Calculated properties

When a freestanding sheet of HgI2 is calculated with DFT-r2SCAN, the electron affinity is 4.39 eV.
We ran MS1 on a (11-20)-oriented Ba2NH surface (No. 164) (film thickness 3.9 Å) and found that its electron affinity is 0.85 eV.
We ran DFT-r2SCAN on a (010) film of Hg3ZnS4 (about 8 Å thick (on the ordered crystal's own axes)) and found that its electron affinity is 4.59 eV.
We ran DFT-HSE06 on a (1 1 0)-oriented Li2CaI4 surface (No. 12) (film thickness 13.0 Å) and found that its electron affinity is 2.22 eV.
When a (1 0 1)-oriented SnGeSe4 surface (No. 112) (film thickness 15.1 Å) is calculated with BEEF-vdW, the electron affinity is 5.04 eV.
When the (100) surface of Sr2CdAs2 (Cmc21) (6.6 Å film) is calculated with DFT (LDA), the electron affinity is 3.35 eV.
We ran DFT-PBEsol on the (11-20) surface of Cd4HgS4Se (R3m) (4.2 Å film) and found that its electron affinity is 3.97 eV.
We ran DFT-PBEsol on the (11-20) surface of SnGe4S2Te3 (R3m) (6.1 Å film) and found that its electron affinity is 4.25 eV.
When a (001) thin film of RbNaCdO2 (approximately 7 Å thick, indexed in the ordered unit cell, with K on the outermost Rb sites) is calculated with DFT-HSE06, the electron affinity is 2.00 eV.
We ran DFT-HSE06 on a (1 0 0)-oriented K2PtAs2 surface (No. 63) (film thickness 6.3 Å) and found that its electron affinity is 1.09 eV.
We ran DFT (LDA) on a (1 0 0)-oriented CsAuTe2Se surface (No. 15) (film thickness 9.7 Å) and found that its electron affinity is 4.15 eV.
We ran HISS on a (1 0 0)-oriented Ga2BN2P surface (No. 44) (film thickness 6.4 Å) and found that its electron affinity is 3.07 eV.